At the r²SCAN level, Sr2YAlO5 in P42/mnm shows a net magnetic moment of 0.00 μB/atom.
At the r²SCAN level, tetragonal Sr2CuFeN2 in No. 136 shows a net magnetic moment of 0.00 μB/atom.